Formula, Space group, Case, Functional, Remark, Result
Bi substituting for Ta in amorphous TaN, -, average over sites, PBEsol on r2SCAN geometries, not checked against measurements; a learned potential made the glass; some hops end in hardly any well; only 1 site gave a value; sites were chosen for an easy hop of the host's atom, jump barrier into an adjacent tantalum vacancy 0.40 eV
the reaction CHC* → CH* + C* on Mo(110) precovered with 6.2 O per nm², -, 1.12 nm² cell, rev-vdW-DF2, -, "C···C distance in the TS, breaking bond 1.91 angstrom; imaginary frequency of the transition state (magnitude, rigid slab) 400 cm⁻¹; net QTAIM charge on the adsorbate in the transition state -1.66 e; ΔZPE‡ (forward) -0.08 eV"
clean Si(001)-2×1, -, "reaction Si3H8(g) → SiH(SiH3)2* + H* (dissociative adsorption) at neighbouring atoms of two dimers in one row (bare Ge and bare Ge), 2.36 nm² cell", rev-vdW-DF2//r2SCAN+rVV10, not checked against measurements, adsorption energy of the reactant before it reacts (negative values mean binding) -0.67 eV
cobalt diantimonide (CoSb₂), Pnnm, "r²SCAN meta-GGA geometry, axes labelled b, a, c from longest to shortest", r2SCAN + Boltzmann transport with a constant mean free path, this method missed its lab check; a component's sign depends on the scattering that is assumed; so anisotropic that a polycrystal's value can lie far from the mean, "ordinary Hall coefficient for B ∥ a and ωcτ ≪ 1 at 295 K (RH < 0 for electrons) 0.979 ×10⁻¹⁰ m³/C; 295 K ordinary Hall coeff. (low field, B along b, − for electrons, + for holes) 1.04 ×10⁻¹⁰ m³/C; low-field ordinary Hall coefficient RH at 295 K for B ∥ c 21.1 ×10⁻¹⁰ m³/C; ordinary RH at 295 K (low-field limit, directional average, negative if electron-like) 7.69 ×10⁻¹⁰ m³/C"